Computed values

Formula, Symmetry, System, Method, Remark, Result
PbZr2C, "P63/mmc, hexagonal", -, vdW-DF3-opt1, -, density of states within about 0.2 eV of the Fermi level 0.429 states/eV per atom
VBr2I, "Cmcm, orthorhombic", "neutral vanadium-site vacancy, 32-atom supercell, referenced to the pure elements", rVV10, -, defect formation energy 2.50 eV
SnAg2Au, "P4/mmm, tetragonal", "Sn-site In, 1 out of 8", OFR2, -, density of states within about 0.4 eV of the Fermi level 0.311 states/eV per atom
ordered AlAs0.25Sb0.75, "P3m1, trigonal", -, LAK, -, hole mass (harmonic mean over directions) 0.261 m_e
Rh5Cr2V, "I4/mmm, tetragonal", -, SevenNet-0 (machine-learned potential), -, elastic constant C44 96.94 GPa; Poisson's ratio (Hill average) 0.391; longitudinal speed of sound in a polycrystal 5.545 km/s; transverse speed of sound in a polycrystal 2.347 km/s; elastic Debye temperature 330.4 K
Bi2AuSb, "R-3m, rhombohedral", "(10-10) facet, thickness t = 6.2 Å", HSE06, -, calculated band gap 0.00 eV
NiPdHf, "I4mm, tetragonal", "(110) facet, thickness t = 4.6 Å", PBEsol, -, work function 4.17 eV
CrMo3C4, "Imm2, orthorhombic", "(100) facet, thickness t = 5.7 Å", MACE-MPA-0 (machine-learned potential), -, surface energy 2.83 J/m2
V3Ru2, P4/mmm, "(110) surface, 8.4 Å film", HSE06, -, calculated band gap 0.00 eV
SnPbS2, "P-3m1, trigonal", "(10-10) facet, thickness t = 11.9 Å", HISS, "doubtful: the cells may differ in a second way, such as a distortion that only some of them made, so their differences needn't come from the stated change", calculated smallest direct gap 1.539 eV
Hf4C3S, "R-3m, rhombohedral", -, BLYP, -, density of states within about 0.4 eV of the Fermi level 0.317 states/eV per atom
HgTl, -, "(110) film, about 11 Å thick", r2SCAN, -, calculated band gap 0.00 eV
GaPdLa, "P31m, trigonal", "Ga-site Zn, 1 out of 9", r2SCAN+SOC, -, density of states within about 0.4 eV of the Fermi level 0.598 states/eV per atom
Al7Ag5, "Pm, monoclinic", "neutral Ag-site vacancy (site 3 of 4), 24-atom supercell", HSE06, -, density of states within about 0.4 eV of the Fermi level 0.256 states/eV per atom
Hg2MgTe3, "Cmc21, orthorhombic", -, LDA, doubtful: the gap is so narrow that the bands may be inverted, hole mass (harmonic mean over directions) 0.072 m_e
NbMgCaN3, "C2, monoclinic", -, SevenNet-0 (machine-learned potential), doubtful: the cell is unstable against strain in DFT, shear modulus (Hill average) 46.44 GPa; Young's modulus (Hill average) 124.5 GPa; Poisson's ratio (Hill average) 0.340; longitudinal speed of sound in a polycrystal 7.047 km/s; transverse speed of sound in a polycrystal 3.470 km/s; elastic Debye temperature 477.9 K
A15 IrNb3, -, "Nb-site Li, 1 out of 24", r2SCAN, -, density of states within about 0.4 eV of the Fermi level 0.647 states/eV per atom
AlInCu2Te4, "I-4, tetragonal", -, r2SCAN, -, volume 28.8 Å³/atom
In5AgMg4, "P4/mmm, tetragonal", "(110) facet, thickness t = 9.1 Å", r2SCAN+SOC, doubtful: it includes the strain energy of another functional's geometry, surface energy 0.65 J/m2
Y3GeC, "Cmcm, orthorhombic", "(100) facet, thickness t = 3.7 Å", HSE06, doubtful: it includes the strain energy of another functional's geometry, surface energy 0.99 J/m2
Ba3MnSb2O6, P-3m1, "(10-10) surface, 5.0 Å film", CHGNet 0.3.0 (machine-learned potential), -, surface energy 0.49 J/m2
SrAg3Ga, I4mm, "neutral Ga interstitial, 25-atom cell", r2SCAN+SOC, -, density of states within about 0.4 eV of the Fermi level 0.390 states/eV per atom
Mo2NbSe4Te2, "Cm, monoclinic", "2D form, 1L", vdW-DF, -, calculated band gap 0.00 eV
Ba3In2O6, I4/mmm, "Tl substituting for In, 1 in 6", HSE06, -, substitution energy 2.56 eV